unpassivated clean AlAs(110) surface, neutral Si atom on As's site, 1.36 nm² cell | r2SCAN+rVV10 (remark: includes a rearrangement of the surface) | bond length averaged over all bonds from a second-atomic-layer Si atom to the host lattice: 2.44 Å
decomposition of surface-bound CH3CH2I to surface-bound CH2CH2I and H on Ru(0001) with 2.9 coadsorbed PF3 per nm², 1.02 nm² cell | r2SCAN+rVV10//rev-vdW-DF2 (remark: the same calculation in rev-vdW-DF2 missed its lab check on clean surfaces' barriers; the clean surface's value is doubtful) | change in apparent activation energy relative to the clean surface, both measured from the gas phase: 0.66 eV
the reaction CNH2* → NH2* + C* on Al/Cu-terminated θ-CuAl2(101) | harmonic transition-state theory on rev-vdW-DF2 (remark: this method missed its lab check on barriers; the surface itself rearranges) | log10 k_b (s⁻¹ per site, unit coverages) at 300 °C: -0.1
CH3CH(CH3)CH3 adsorbed on Al/Cu-terminated η2-CuAl(001) (axes b < c < a) | rev-vdW-DF2 (remark: this method missed its lab check) | adsorption energy (negative values indicate binding): -0.40 eV | formation energy w.r.t. CH4(g) + H2(g): 1.50 eV
bare Rh(111), O atom (in CH2O; bonded to C, and to 2 Rh of the surface) of the adsorbed product of the step OMe* → H2C=O* + H* (earlier: OMe is adsorbed alone), coverage 1.01 per nm² | PBEsol ΔSCF on r2SCAN+rVV10 geometries (remark: the product may have lower forms) | O 1s binding energy (referenced to the Fermi level, calibrated to one measured line): 530.74 eV
aqueous cleavage of the Si-H bond in Si(SiH3)(OH)2-H (Si cluster model) by HF with H3O⁺, 3 further explicit waters, etchant at 1 mol/L, its parts already together, associative path | LC-ωPBE-D3(BJ)/SMD//B3LYP-D4 (remark: this method missed its lab check) | overall free-energy barrier ΔG‡ (25 °C, largest climb from the reactants or any earlier minimum): 73.0 kJ mol⁻¹ | log10 of the Eyring rate constant per bond (s⁻¹) at 25 °C and 1 M preassociated etchant: 0.0
oxygen vacancy near the a-Hf0.5Zr0.5O2/a-SiO2 interface, 1.9 Å into the amorphous Hf0.5Zr0.5O2 from interface 1, total charge +1, reaction: H in the O vacancy → the vacancy + H on a nearby anion | HSE06 + transition-state theory with a kT/h prefactor (remark: one path at one site in one model; the products have a lower arrangement; not checked against measurements) | log10 of the backward rate constant in s⁻¹, including ZPE correction, at 125 °C: 9.5 | log10 of the backward rate constant in s⁻¹, including ZPE correction, at 400 °C: 11.1
splitting of chemisorbed CH2 into adsorbed CH and a hydrogen adatom on Al-terminated NiAl(100) | rev-vdW-DF2 | d_TS(C-H), breaking bond: 1.61 Å | magnitude of the imaginary frequency at the transition state in the rigid-slab approximation: 1248 cm-1 | Bader charge on the adsorbate in the transition state (net): -2.08 e | ZPE correction to E_a,fwd: -0.20 eV
gas-phase oxidative addition RhCp(CO) + SiHCl3 → RhH(SiCl3)Cp(CO) | ωB97X-D3(BJ) | Rh partial charge in the first reactant (Hirshfeld scheme): 0.22 e | internuclear distance of the reacting Si–H bond in the second reactant: 1.47 Å | MBO of the reacting Si–H bond in reactant 2: 0.94 | Hirshfeld atomic charge q(Si) in the second reactant: 0.35 e
TiN(001)/m-HfO2(010)/TiN(001) (+3.7 O/nm²), Hf atom (bonded to 6 O at 1.99 to 2.27 Å; 3.4 Å from the defect's centre; 3.5 Å into the monoclinic HfO2(010) from the electrode's outer plane) at La on Hf's site (2.8 Å into the monoclinic HfO2(010) from the electrode's outer plane) in a stack | LAK ΔSCF on r2SCAN geometries (remark: atoms' shifts narrowly missed their lab check; one small model of the interface; the oxide's binding energies are probably too high) | E_B^F(Hf 4f, solid) − E_B^V(Hf 4f, HfF4 gas): -8.82 eV
gaseous Se(OMe), name: methoxoselenium | binary-encounter-Bethe (BEB) theory on G0W0 levels//ωB97X-D3(BJ) (remark: this method missed its lab check) | total electron ionization (EI) cross-section maximum: 8.99 Å²
amorphous InGaZnO_x (In/Ga/Zn molar ratio 5/1/6), O atom (neighbours Ga at 1.89 Å (which has 4 O), Zn at 1.96 Å (4 O), In at 2.24 Å (5 O), Zn at 2.27 Å (5 O)), defect-free, quenched sample 6, 1 eV broadening, energy scale calibrated to ZnO's measured peak | r2SCAN with half a core hole (remark: such values missed their lab check; a learned potential made the glass) | O K-edge absorption threshold (taken at a cross-section of 0.25 Mb): 532.21 eV | intensity-weighted mean energy of the O K-edge absorption (528–548 eV): 538.61 eV | O K-edge XANES peak energy (peak 1 of 3): 535.0 eV | energy position of oxygen K-edge XANES peak 2 of 3: 539.3 eV | O K-edge absorption peak energy (3rd of 3 peaks): 546.8 eV
α-quartz SiO2 (P3221), oxygen–zirconium complex (O(i)–Zr(Si)), net spin 2 μB at charge +2 and 1 μB at charge +1 | DFT-r2SCAN (remark: it has rearranged away from the named sites) | mass-weighted displacement ΔQ between charge states +2 and +1: 7.99 amu^½ Å | max. atomic displacement, +2/+1: 1.07 Å
acid hydrolysis of the Si-O bond of Si(CH2NH2)(OH)2-OSiH3 by H3O⁺ in water (cluster model of a low-k film or silane monolayer), 3 further explicit waters, etchant at 1 mol/L, associative path | ωB97M-V/C-PCM//B3LYP-D4 (remark: this method missed its lab check; in ωB97M-V/SMD it lies below a neighboring minimum, so is no barrier from that side) | G(TS1) − ΣG(isolated reactants) at 25 °C (Si–O bond formation and 2 H transfers): 24.8 kJ mol⁻¹ | ΔG_TS2 (Si-O breaking + H transfer, T = 25 °C, relative to the free reactants): 26.8 kJ mol⁻¹
decomposition of surface-bound SiH2I2 to surface-bound SiH2I and I on Si-terminated PtSi(011) (b < a < c) bearing an Pt precoverage of 17.7 per nm², 1.58 nm² cell | harmonic transition-state theory on r2SCAN+rVV10//rev-vdW-DF2 (remark: the same calculation in rev-vdW-DF2 missed its lab check on clean surfaces' barriers; an adsorbed state may be short-lived; it may split as it lands; the saddle is mainly another motion than the bond's breaking; further bonds break past the saddle) | log10 of the forward rate constant in s⁻¹ at 200 °C: 10.9 | log10 of the forward rate constant in s⁻¹ at 300 °C: 11.1 | log10 of the forward rate constant in s⁻¹ at 400 °C: 11.3
amorphous InGaZnO_x (In/Ga/Zn molar ratio 1/3/6), Zn atom (with a share of the trapped electrons; neighbours O at 1.91, 2.00 and 2.12 Å; nearest metal Zn at 2.48 Å; 3.45 Å from the defect) at interstitial H (charge -1; as a hydroxyl; nearest metals Zn at 2.4 Å, Ga at 2.4 Å, Zn at 2.5 Å, Zn at 2.6 Å and Ga at 2.6 Å) | DFT-r2SCAN (remark: not checked against measurements; a learned potential made the glass; metals trap two of the electrons, and in HSE06 such forms are almost never as stable as charge +1; includes a lasting rearrangement of the glass; without the cell's charged background, about 0.2 eV higher per unit of positive charge; with the core hole its sign may differ) | initial-state Zn 1s core-level shift (CLS) from the mean Zn binding energy in the defect-free film: 0.79 eV | initial-state Zn 1s core-level binding energy shift relative to the same atom in the defect-free structure: 0.59 eV
one-electron reduction of [TiOCl(H2O)4]⁺ to [TiCl(OH)(H2O)4]⁺ with uptake of one H⁺ in water | r2SCAN-D4/SMD//B3LYP-D4 with no outer waters (remark: the same calculation in ωB97M-V/SMD missed its lab check; the method's mean absolute error on like measurements is 0.26 V) | E°_red (vs. SHE): -0.26 V
amorphous In-Ga oxide (In:Ga = 2:1), In atom (neighbours O at 2.04, 2.13, 2.24, 2.27 and 2.30 Å; H at 1.84 Å; nearest metal In at 3.18 Å; 1.84 Å from the defect) at interstitial H (charge -1; as H on metal; nearest metals In at 1.8 Å, In at 2.0 Å, Ga at 2.7 Å, In at 3.5 Å and In at 3.6 Å) | DFT-r2SCAN (remark: not checked against measurements; a learned potential made the glass; usually not the lowest form at this charge; includes a lasting rearrangement of the glass; without the cell's charged background, about 0.2 eV higher per unit of positive charge; with the core hole its sign may differ) | initial-state In 1s core-level shift (CLS) from the mean In binding energy in the defect-free film: -0.06 eV | initial-state In 1s core-level binding energy shift relative to the same atom in the defect-free structure: -0.09 eV
O-vacancy–F complex near the interface of HfO2 on SiO2 on Si(001), 0.1 Å into the amorphous SiO2 from interface 1, the upper (001) face of Si against SiO2 | DFT-HSE06 (remark: one site in one model; shallow levels aren't counted) | stable charge state at the Si VBM: 1 e | most stable charge state for a Fermi level at the Si conduction-band edge: -1 e
HfZrO4 (Pc), W on Hf's site next to a vacancy of Zr, polar orthorhombic phase, Hf and Zr in alternate (001) planes, charge -1, spin 1/2, about C1 symmetry, nucleus: Hf with 7 O at 2.01 to 2.29 Å, 4.18 Å from the atom with the most spin | DFT-HSE06 (remark: this charge is never the stable one; the isotropic part lacks core polarization) | isotropic component of the ¹⁷⁷Hf hyperfine tensor: 17.6 MHz | ¹⁷⁷Hf dipolar HFC A_dip (A∥ = A_iso + 2A_dip): 2.80 MHz
clean (110) surface of GaAs, reaction H2S → SH* + H* (dissociative adsorption), 1.35 nm² cell | HSE06-D3(BJ)//r2SCAN+rVV10 (remark: r2SCAN+rVV10 missed its lab check on barriers) | transition-state energy relative to the adsorbed state: 1.05 eV | relative energy of the transition state (zero = separated reactants): 0.09 eV | ΔE‡_rev: 1.14 eV
β-Si3N4(0001) with 6.0 NH2 and 6.0 NH per nm², etch step (*N)2(*NH)Hf(NH2) + HCl(g) → (*N)2(*NH)HfCl + NH3(g) (HCl replacing NH2; Hf in place of the reacting Si atom; the site also has a dative bond to *NH), 1.50 nm² cell | rev-vdW-DF2//r2SCAN+rVV10 (remark: not checked against measurements) | E_rxn (non-interacting products minus non-interacting reactants): -1.40 eV | energy of reaction from infinitely separated reactants to surface-bound products prior to desorption: -1.79 eV | desorption energy of the gas-phase product: 0.39 eV
uncovered (110) face of tungsten, surface W atom (bonded to H and 10 W, and to O of the adsorbate; 0.1 Å above the adsorbate-free surface's top heavy atom) beside the adsorbed product of the step H2O → OH* + H* (H2O dissociates at a bond to H), coverage 0.88 per nm² | r2SCAN ΔSCF on r2SCAN+rVV10 geometries (remark: its lab check passed, but had no case like this; the product may have lower forms) | W 4f7/2 binding energy (referenced to the Fermi level, calibrated to one measured line): 31.41 eV | XPS chemical shift of W 4f7/2 from the substrate component: 0.02 eV | initial-state contribution to the W 4f7/2 core-level shift relative to the substrate peak: 0.25 eV | ΔBE_final(W 4f7/2) vs. substrate peak: -0.23 eV
amorphous In-Ga-Zn oxide (In:Ga:Zn = 10:1:1), O atom (bonded to 3 In; 3.36 Å from the defect) at an O vacancy (charge 0; the missing O was bonded to 3 In and 1 Zn; nearest metals In at 2.1 Å, In at 2.1 Å, Zn at 2.6 Å, In at 2.9 Å and Zn at 3.7 Å) | HSE06 on r2SCAN geometries (remark: such values missed their lab check; a learned potential made the glass) | electric quadrupole coupling constant C_Q of the O-17 nucleus: 3.25 MHz